{"formula": "polar orthorhombic (Pca21) Hf0.5Zr0.5O2 with La on 12.5% of the cation sites and W on 6.25% of the cation sites", "case": "stress-free, single Hf13Zr13La4W2O64 special quasirandom structure, collective polarization reversal through the nonpolar tetragonal intermediate", "xc": "r²SCAN+rVV10", "anion switching displacement relative to the cations (mean) [angstrom]": 0.453, "average dynamical charge per anion along the switching path [e]": -1.94}
{"formula": "polar orthorhombic (Pca21) ZrO2 with Al on 3.12% of the cation sites and V on 3.12% of the cation sites", "case": "stress-free, single Zr30AlVO64 special quasirandom structure, collective polarization reversal through the nonpolar tetragonal intermediate", "xc": "r²SCAN+rVV10", "anion switching displacement relative to the cations (mean) [angstrom]": 0.496, "average dynamical charge per anion along the switching path [e]": -1.95}
{"formula": "polar orthorhombic (Pca21) ZrO2 with Ce on 12.5% of the cation sites", "case": "0% biaxially strained (001) film, disorder represented by a single Zr28Ce4O64 SQS, concerted polarization flip along the tetragonal pathway", "xc": "r²SCAN+rVV10", "anion switching displacement relative to the cations (mean) [angstrom]": 0.530, "average dynamical charge per anion along the switching path [e]": -1.95}
{"formula": "Hf0.5Zr0.5O2:Tm (Pca2₁, 12.5% cation-site substitution, 3.12% of O sites vacant for charge balance)", "case": "unstressed, a single quasi-random Hf14Zr14Tm4O62 supercell, uniform P reversal in which polar and spacer layers trade places", "xc": "r²SCAN+rVV10", "anion switching displacement relative to the cations (mean) [angstrom]": 0.452, "average dynamical charge per anion along the switching path [e]": -1.99}
{"formula": "polar orthorhombic (Pca21) ZrO2 with Ti on 12.5% of the cation sites", "case": "(001) epitaxial film, biaxial strain of 0%, alloy modelled by one Zr28Ti4O64 SQS, spatially uniform switching where the spacer layers turn polar and the polar layers turn into spacers", "xc": "r²SCAN+rVV10", "anion switching displacement relative to the cations (mean) [angstrom]": 0.524, "average dynamical charge per anion along the switching path [e]": -1.97}
{"formula": "wurtzite ZnO with Zr on 4.17% of the cation sites and compensating vacancies on 4.17% of the cation sites", "case": "stress-free, one quasi-random Zn44Zr2O48 cell, uniform polarization reversal through the layered hexagonal structure", "xc": "r²SCAN+rVV10", "anion switching displacement relative to the cations (mean) [angstrom]": 1.142, "average dynamical charge per anion along the switching path [e]": -1.97}
{"formula": "polar orthorhombic (Pca21) HfO2 with Al on 3.12% of the cation sites and V on 3.12% of the cation sites", "case": "unstressed, one Hf30AlVO64 SQS, uniform polarization inversion, SA-type oxygen displacement across the cation planes, Pbcm structure on the path", "xc": "r²SCAN+rVV10", "anion switching displacement relative to the cations (mean) [angstrom]": 0.753, "average dynamical charge per anion along the switching path [e]": -2.04}
{"formula": "ZrO2 in the polar orthorhombic phase (space group Pca2_1, No. 29) with uncompensated V_O on 1.56% of O sites", "case": "film normal (111), -2% biaxial strain, Zr32O63 supercell, collective polarization reversal through Pbcm (No. 57), oxygen crossing the cation planes", "xc": "r²SCAN+rVV10", "anion switching displacement relative to the cations (mean) [angstrom]": 0.650, "average dynamical charge per anion along the switching path [e]": -2.02}
{"formula": "polar Pca2₁ phase of ZrO2 with 3.12 cat.% La and Cl on 1.56% of anion sites", "case": "stress-free, single Zr31LaO63Cl special quasirandom structure, collective polarization reversal through the nonpolar tetragonal intermediate", "xc": "r²SCAN+rVV10", "anion switching displacement relative to the cations (mean) [angstrom]": 0.585, "average dynamical charge per anion along the switching path [e]": -1.91}
{"formula": "polar orthorhombic (Pca21) Hf0.5Zr0.5O2 with Ge on 3.12% of the cation sites and Ti on 3.12% of the cation sites", "case": "unstressed, a single quasi-random Hf15Zr15GeTiO64 supercell, uniform P reversal in which polar and spacer layers trade places", "xc": "r²SCAN+rVV10", "anion switching displacement relative to the cations (mean) [angstrom]": 0.523, "average dynamical charge per anion along the switching path [e]": -1.95}
{"formula": "Hf0.5Zr0.5O2 in the polar orthorhombic (Pca2₁) phase with anion-site N (3.12%) and compensating vacancies on 1.56% of the O sites", "case": "(111) film, -2% biaxial strain, Hf16Zr16O61N2 SQS cell, homogeneous polarization switching via Pbcm with O crossing the cation planes", "xc": "r²SCAN+rVV10", "anion switching displacement relative to the cations (mean) [angstrom]": 0.687, "average dynamical charge per anion along the switching path [e]": -2.01}
{"formula": "wurtzite AlN with Zn on 8.33% of the cation sites and Hf on 8.33% of the cation sites", "case": "(0001) film at +3% biaxial strain, one quasi-random Al40Zn4Hf4N48 cell, uniform polarization reversal through the layered hexagonal structure", "xc": "r²SCAN+rVV10", "anion switching displacement relative to the cations (mean) [angstrom]": 1.009, "average dynamical charge per anion along the switching path [e]": -3.05}
{"formula": "polar orthorhombic (Pca21) HfO2 with Y on 6.25% of the cation sites and W on 3.12% of the cation sites", "case": "stress-free, one quasi-random Hf29Y2WO64 cell, uniform polarization reversal with oxygen crossing the cation planes, through Pbcm", "xc": "r²SCAN+rVV10", "anion switching displacement relative to the cations (mean) [angstrom]": 0.695, "average dynamical charge per anion along the switching path [e]": -2.04}
{"formula": "ferroelectric orthorhombic HfO2 (space group Pca21) with 1.56% of the anion sites occupied by Se", "case": "homogeneous switching, Pca2_1 → Pbcm → Pca2_1 with O crossing the cation planes, stress-free Hf32O63Se cell", "xc": "r²SCAN+rVV10", "anion switching displacement relative to the cations (mean) [angstrom]": 0.661, "average dynamical charge per anion along the switching path [e]": -2.05}
{"formula": "polar orthorhombic (Pca21) HfO2 with Al on 6.25% of the cation sites and W on 3.12% of the cation sites", "case": "stress-free, single Hf29Al2WO64 special quasirandom structure, collective polarization reversal through the nonpolar tetragonal intermediate", "xc": "r²SCAN+rVV10", "remark": "the tetragonal structure is distorted", "anion switching displacement relative to the cations (mean) [angstrom]": 0.513, "average dynamical charge per anion along the switching path [e]": -1.94}